Simulation summary

With rev-vdW-DF2//r²SCAN+rVV10, we obtain for the reaction Al(HCOO)2* + F* + HCOOH(g) → Al(HCOO)3* + HF(g) at the added Al atom (originally bonded to 5 F) on α-AlF3(01-12) with one added AlF3 unit (1.92 nm² cell) (remark: not checked against measurements; a state may be metastable) a reaction energy of the ligand's uptake of 0.38 eV.

With PBEsol (partly with r²SCAN force constants) + T-matrix and Boltzmann transport, we obtain for Sc_In in rhombohedral Ga1 In1 O4 Zn1 (R3m, No. 160) (ordered model, neutral, averaged over directions) (remark: the same calculation in r2SCAN missed its lab check; the real, disordered material conducts heat much less well) a lattice thermal conductivity at 300 K (1e17 defects/cm³) of 23.2 W/(m K), a lattice thermal conductivity at 300 K (1e18 defects/cm³) of 23.2 W/(m K), a lattice thermal conductivity at 300 K (1e19 defects/cm³) of 23.1 W/(m K), a lattice thermal conductivity at 300 K (1e20 defects/cm³) of 22.0 W/(m K) and a lattice thermal conductivity at 300 K (1e21 defects/cm³) of 17.2 W/(m K).

With r²SCAN+rVV10//rev-vdW-DF2, we obtain for the Mo(CH2CHCH2)(CO)* fragmentation step giving Mo(CO)* + CH2CHCH2* on an Mo(321) slab (remark: this method puts whole depositions too far uphill) a reaction energy (each species adsorbed separately) of 0.14 eV.

Calculations on Si migration by the interstitial mechanism in NbN (P-6m2) with r²SCAN (remark: not checked against measurements) yield a migration barrier (within the (001) plane) of 2.10 eV, a upper bound on the migration barrier (in all three dimensions) of 2.96 eV and a solution energy at the highest saddle (against bulk Si) of 10.47 eV.